DFT results

crystal & symmetry & case & functional & remark & result & experiment \\
\hline
YBiO2I2 & - & Se substituting for I (next to 1 Bi, 4 I, 4 O and 4 Y) in a sheet, 1 in 8 & HSE06 & doubtful & ionisation energy 6.82 eV & - \\
KGeVCl$_6$ & P312 & - & PBEsol & - & G$_{Hill}$ 7.46 GPa; aggregate Young's modulus Y (VRH) 19.61 GPa; elastic modulus C$_{11}$ 39.63 GPa; elastic modulus C$_{12}$ 22.26 GPa; elastic modulus C$_{13}$ 11.03 GPa; elastic modulus C$_{33}$ 15.76 GPa & - \\
Co$_2$Ni$_3$Si$_{10}$ & I4/mmm & Al substitutional on Si (AlSi) (site 3 of 3), doped with 2.5% aluminum & rMGGAC & doubtful: the run may have ended in a false, metastable or unconverged electronic or spin state & density of states N(E) averaged over approximately E$_F$ ± 0.4 eV 0.160 states/eV per atom & - \\
Rb2NaScBr6 & I4/m & S substituting for Br (2-fold site), 1 in 30 & revM06 & doubtful & calculated largest gap near E$_F$ 3.339 eV & - \\
Mg$_2$ScNbO$_6$ & R3 & Ru substitutional on Nb (RuNb), 1 of 4 replaced & PBEsol & - & calculated HOMO-LUMO gap 0.899 eV & - \\
InSb & P3m1 & Ge substitutional on Sb (GeSb), 1 of 18 replaced & HSE06 & - & calculated largest gap near E$_F$ 0.274 eV; calculated HOMO-LUMO gap 0.000 eV & undoped InSb (cubic, F-43m): band gap = 0.18 eV (300 K) \\
BaSr2FeO5 & Immm & (010) surface, 8.8 Å film & r²SCAN & - & calculated band gap 0.00 eV & - \\
Ag$_2$In$_4$BiSbTe$_4$ & C222 & - & PET-OMat-S (machine-learned potential) & - & G$_{Hill}$ 13.67 GPa; aggregate Young's modulus Y (VRH) 36.18 GPa; highest Γ-point phonon frequency of the simulation cell 163.3 cm⁻¹; mixing energy relative to AgIn$_2$SbTe$_2$ and AgIn$_2$BiTe$_2$ in the I-4m2 structure -0.062 meV per atom; Poisson's ratio ν$_H$ in the Hill approximation 0.324; polycrystalline longitudinal sound velocity 3.006 km/s & - \\
BeZnTe$_2$ & Pmc2$_1$ & - & r²SCAN & - & cell volume per atom 25.3 Å³/atom & - \\
normal spinel Mg$_2$SnO$_4$ & Fd-3m & - & RPA@r²SCAN & - & E$_f$ -2.56 eV per atom & - \\
In4N3As & P3m1 & (11-20) surface, 9.2 Å film & HISS & - & calculated band gap 0.34 eV & - \\
tetragonal Pb$_3$O$_4$ & - & Ge substitutional on Pb (GePb) (6-fold site), 1 of 12 replaced & HSE06 & doubtful: it includes the strain energy of another functional's geometry & substitution energy -2.36 eV & - \\